DFT results

crystal & symmetry & case & method & remark & result \\
\hline
rhombohedral LaAlO3 & R-3c & Sc on Al's site, with the pure elements as reservoirs & r²SCAN with HSE06 band edges & not checked against measurements & formation energy with Fermi level in mid gap -0.37 eV; most stable charge with Fermi level in mid gap 0.00 e \\
zinc-blende ZnS & F-43m & Er on Zn's site, with the pure elements as reservoirs & rev-vdW-DF2 with HSE06 band edges & the guest's 4f shell is frozen; not checked against measurements & formation energy with Fermi level in mid gap -1.48 eV; most stable charge with Fermi level in mid gap 1 e \\
monoclinic Al₇BN₈ & Cm & Fe replacing Al, an ordered alloy, on the 4b site with 4 N neighbours at a mean 1.90 Å, with the pure elements as reservoirs & r²SCAN with HSE06 band edges & not checked against measurements & formation energy with Fermi level in mid gap 3.47 eV; most stable charge with Fermi level in mid gap 0.00 e \\
zircon-type HfSiO₄ & - & Ru replacing Si, with the pure elements as reservoirs & hybrid DFT (HSE06) & a hybrid suits this metal reservoir poorly; not checked against measurements & formation energy with Fermi level in mid gap 8.61 eV; most stable charge with Fermi level in mid gap 0.00 e; formation energy with Fermi level at valence band top (charge +2) 4.84 eV; formation energy with Fermi level at valence band top (charge +1) 6.16 eV; formation energy with Fermi level at valence band top (charge -1) 12.41 eV; formation energy with Fermi level at valence band top (charge -2) 17.80 eV \\